* diffusion of P along the fcc Ir Σ5 (210)[001] symmetric tilt GB: DFT (PBEsol) (remark: the same calculation in r2SCAN missed its lab check) activation energy including any defect formation (along [001]) 1.79 eV, activation energy including any defect formation (along [1-20]) 2.24 eV, activation energy in the easiest direction minus the bulk's -0.80 eV, activation energy in the easiest direction minus the bulk's, plus the segregation energy -2.91 eV
* B diffusion along the Σ19 (116)[1-10] symmetric tilt grain boundary in bcc Mo: r2SCAN meta-GGA (remark: this method missed its lab check; may depend on the cell's width) activation energy including any defect formation (along [33-1]) 3.30 eV, activation energy in the easiest direction minus the bulk's 0.09 eV, activation energy in the easiest direction minus the bulk's, plus the segregation energy -3.32 eV